Calculated properties

Compound & Symmetry & System & Method & Remark & Result & observed \\
\hline
In$_{2}$Ga$_{3}$Al$_{2}$Sb$_{7}$ & Imm2, orthorhombic & neutral Ga vacancy ($\mathrm{V_{Ga}}$) (site 1 of 3), 28-atom cell, from the pure elements & vdW-DF2 & doubtful & formation enthalpy 1.79 eV & - \\
Cu4Si & I4/m & - & PET-OMAD-S (machine-learned potential) & - & B$_{0}$ 148 GPa & - \\
SrNiO3 & P63mc & - & HSE06 & - & theoretical lowest direct bandgap 3.377 eV; direction-averaged hole mass m$_{h}$ (harmonic mean) 2.179 m_0 & - \\
Ba$_{2}$Ga$_{3}$Al$_{4}$Ge & P$\bar{4}$m2, tetragonal & neutral Ga antisite on the Al site ($\mathrm{Ga_{Al}}$) (site 3 of 3), 40-atom cell & optB88-vdW & - & electronic density of states near the Fermi level (within about 0.4 eV) 0.270 states/eV per atom & - \\
TaMoTe$_{4}$ & - & sheet & HSE06 & - & work function 5.13 eV & - \\
bismuth tantalate (BiTaO$_{4}$) & P$\bar{1}$, triclinic & Zn dopant on a Bi site ($\mathrm{Zn_{Bi}}$) (site 2 of 2), 1 in 4 & r2SCAN & doubtful: it includes the strain energy of another functional's geometry & substitution energy 1.90 eV & - \\
V$_{5}$Ge & Cmmm, orthorhombic & - & HSE06 & - & theoretical band gap E$_{g}$ 0.00 eV & - \\
MgHfAs2 & - & (11-20) film, about 8 Å thick (on the ordered crystal's own axes), with Sb for the outermost As & PBEsol & - & electronic density of states near the Fermi level (within about 0.2 eV) 0.329 states/eV per atom & - \\
NbCo$_{4}$Al$_{5}$(110) & P4/mmm, tetragonal & 6.0 Å film & r2SCAN & - & theoretical band gap E$_{g}$ 0.00 eV & - \\
L12 Pt$_{3}$Sn & - & Cu dopant on a Pt site ($\mathrm{Cu_{Pt}}$), 1 in 24 & r2SCAN & - & electronic density of states near the Fermi level (within about 0.4 eV) 0.265 states/eV per atom & - \\
TiSn4S2Se8 & P3m1 & As substituting for S (site 2 of 2), 1 in 6 & r²SCAN+D3(BJ) & - & unit-cell edge length a 3.760 angstrom; c-axis length 30.16 angstrom; mean distance between the dopant and its 3 nearest neighbours 2.680 angstrom; relative change in mean atomic volume -0.764 % & - \\
marrite (AgPbAsS$_{3}$) & - & - & HSE06 & - & minimum atomic pair distance r$_{min}$ 2.249 angstrom & - \\
CsSnS$_{3}$ & - & (110) film, about 7 Å thick, with O for the outermost S & TM & - & VBM depth below vacuum 4.76 eV & - \\
layered lithium niobite & - & Mg dopant on a Li site ($\mathrm{Mg_{Li}}$), 1 in 8 & r2SCAN & - & substitution energy 1.54 eV & - \\
CaY3Bi4 & P2/c & - & HSEsol & - & theoretical band gap E$_{g}$ 0.00 eV & - \\
karrooite (magnesium dititanate) & Cmcm, orthorhombic & - & DD-RSH-CAM & - & theoretical largest gap near E$_{F}$ 6.030 eV; theoretical ε(lowest unoccupied) − ε(highest occupied) 6.030 eV & band gap = 3.4 eV (pseudobrookite) \\
B4PAs2Sb & Pmm2 & neutral As-on-Sb antisite, 32-atom cell & HISS & - & theoretical largest gap near E$_{F}$ 1.672 eV; theoretical ε(lowest unoccupied) − ε(highest occupied) 1.672 eV & - \\
GaS & R-3m & Cr substituting for S, 12.5% Cr & PBEsol+DMFT & - & largest local d moment surviving at long times in the paramagnet 4.428 μB; max. instantaneous d moment 4.501 μB & - \\
Sc$_{3}$Ir$_{2}$Cu(100) & Cmmm, orthorhombic & 4.6 Å film & PBEsol & - & surface energy 1.58 J m⁻² & - \\
ZrBrCl & R3m, rhombohedral & sheet, 2 layers & N12-SX & doubtful & conduction band minimum below the vacuum level 3.15 eV & - \\
AlGaTeSe$_{4}$ & I$\bar{4}$, tetragonal & - & sX-LDA & - & volume per atom 24.8 Å^3/atom & - \\
Hf$_{6}$PdIn$_{2}$ & P$\bar{6}$2m, hexagonal & Sn dopant on an In site ($\mathrm{Sn_{In}}$), 1 in 6 & r2SCAN & - & substitution energy -0.64 eV & - \\
Ga$_{4}$Al$_{2}$BP$_{7}$ & R3m, rhombohedral & Cd dopant on a Ga site ($\mathrm{Cd_{Ga}}$) (site 4 of 4), 1 in 16 & PBEsol & doubtful: the moment doesn't fit the electron count, so bands are partly filled on this k-mesh & total spin magnetic moment of the cell 0.556 μB; highest spin moment of any atom 0.085 μB & - \\
ZrTaNbMoS$_{8}$ & Pmm2, orthorhombic & - & SCAN+rVV10 & doubtful: a missing or small moment may come from starting with too little spin, or none & electronic density of states near the Fermi level (within about 0.4 eV) 0.492 states/eV per atom; highest spin moment of any atom 0.005 μB & - \\